Task: estimate the PBEsol ΔSCF on r2SCAN+rVV10 geometries result for a surface Ta atom (bonded to 10 Ta, and to N of the adsorbate; 0.2 Å above the adsorbate-free surface's top heavy atom; one of 2 alike) beside reacted N2O (split into N2 (on Ta) and O (on Ta)) on bare Ta(110) (coverage 0.81 per nm²) (remark: other products may be lower).
Answer: Ta 4f7/2 BE (vs. E<sub>F</sub>, one-point calibration to experiment) 22.39 eV and XPS chemical shift of Ta 4f7/2 from the substrate component 0.82 eV